r2SCAN ΔSCF run on monoclinic hafnium(IV) oxide in P2₁/c, F_O–Zr_Hf complex, charge +1, on the O site with 3 Hf at 2.04 to 2.14 Å, atom: Hf with 6 O at 2.04 to 2.22 Å and 1 F at 2.18 Å, 2.2 Å from the defect (remark: such values missed their lab check, which had only other elements; the frozen core may make Hf's shifts 10 to 20% too large) finished: Hf 4f core-level shift relative to the perfect crystal = 0.53 eV, Hf 4f BE shift due to initial-state effects, relative to the perfect lattice = 0.51 eV, ΔEB(Hf 4f) due to final-state effects (vs. the pristine host) = 0.02 eV
PBEsol ΔSCF on HSE06 geometries run on HfO₂ on Si(001) with an interfacial SiO₂ layer, Hf atom (bonded to 6 O at 1.95 to 2.47 Å; 2.5 Å from the defect's centre; 0.6 Å into the amorphous HfO2 from the SiO2/HfO2 interface nearest the channel's upper face) at an O vacancy (charge 0; 1.6 Å into the amorphous HfO2 from the SiO2/HfO2 interface nearest the channel's upper face) in a stack (remark: atoms' shifts narrowly missed their lab check; one small model of the interface; atoms move off their sites; the defect has rebonded away from its first site; a final state kept from drawing electrons into an empty level; the frozen core made Hf's shifts 21% too large in test molecules) finished: Hf 4f XPS peak shift toward higher binding energy from the average position inside the amorphous HfO₂ before the defect is introduced = -0.34 eV, initial-state contribution to the Hf 4f core-level shift relative to the mean line position inside defect-free amorphous HfO₂ = -0.40 eV, screening contribution to the Hf 4f binding-energy shift with respect to the average inside the a-HfO₂ without the defect = 0.06 eV
r2SCAN ΔSCF on HSE06 geometries run on amorphous SiO₂ with a monoclinic HfO₂(001) overlayer, Hf atom (bonded to 6 O at 2.03 to 2.24 Å and 1 Si at 3.08 Å; 2.1 Å from the defect's centre; 1.0 Å into the monoclinic HfO2 from the interface) at an O vacancy (charge 0; 0.6 Å into the amorphous SiO2 from the interface) in a stack (remark: atoms' shifts narrowly missed their lab check; one small model of the interface; the frozen core made Hf's shifts 21% too large in test molecules) finished: Hf 4f core-level shift relative to the mean binding energy inside the defect-free monoclinic HfO₂ = 0.29 eV
r2SCAN ΔSCF on HSE06+D3(BJ) geometries run on amorphous HfO₂/monolayer WSe₂ stack, Hf atom (bonded to 5 O at 1.96 to 2.16 Å; 2.2 Å from the defect's centre; 2.1 Å into the amorphous HfO2 from the interface) at an O vacancy (charge +2; 4.2 Å into the amorphous HfO2 from the interface) in a stack (remark: atoms' shifts narrowly missed their lab check; one small model of the interface; atoms move off their sites; the frozen core made Hf's shifts 21% too large in test molecules) finished: Hf 4f core-level shift (CLS) referenced to the same atom in the defect-free cell = 0.61 eV
r2SCAN ΔSCF on HSE06 geometries run on a-HfO₂/a-InGaZnO₄ stack, Hf atom (bonded to 8 O at 2.09 to 2.75 Å; 1.8 Å from the defect's centre; 1.2 Å into the amorphous HfO2 from the interface) at an O vacancy (charge +2; 1.9 Å into the amorphous HfO2 from the interface) in a stack (remark: atoms' shifts narrowly missed their lab check; one small model of the interface; includes a wider rearrangement of the stack; atoms move off their sites; the defect has rebonded away from its first site; the frozen core made Hf's shifts 21% too large in test molecules) finished: Hf 4f XPS peak shift toward higher binding energy from the average position inside the amorphous HfO₂ before the defect is introduced = 0.43 eV
PBEsol ΔSCF on HSE06 geometries run on layer of (100)-oriented o-Hf₀.₅Zr₀.₅O₂ with an amorphous SiO₂ underlayer, Hf atom (bonded to 6 O at 2.03 to 2.58 Å and 1 N at 2.14 Å; bonded to the added N; 0.8 Å into the orthorhombic Hf0.5Zr0.5O2 from the interface) at an O vacancy with added N (charge +1; 0.6 Å into the orthorhombic Hf0.5Zr0.5O2 from the interface) in a stack (remark: atoms' shifts narrowly missed their lab check; one small model of the interface; the alloy is an ordered stand-in; includes a wider rearrangement of the stack; the frozen core made Hf's shifts 21% too large in test molecules) finished: Hf 4f core-level shift (CLS) referenced to the same atom in the defect-free cell = -0.04 eV, Hf 4f chemical shift due to initial-state effects, relative to the same atom in the defect-free system = 0.11 eV, final-state contribution to the Hf 4f core-level shift relative to the same atom without the defect = -0.15 eV
r2SCAN ΔSCF run on m-HfO₂(010) between two Mo(110) contacts (5.6 extra O/nm²), Hf atom (bonded to 1 N at 2.03 Å and 5 O at 2.11 to 2.21 Å; bonded to the added N; 3.2 Å into the monoclinic HfO2(010) from the electrode's outer plane) at N on O's site (4.5 Å into the monoclinic HfO2(010) from the electrode's outer plane) in a stack (remark: atoms' shifts narrowly missed their lab check; one small model of the interface; the shift's zero is unsure by a few tenths of an eV; the frozen core made Hf's shifts 21% too large in test molecules) finished: Hf 4f core-level shift relative to the mean binding energy 3 to 5.5 Å from the metal in defect-free monoclinic HfO₂(010) = -0.77 eV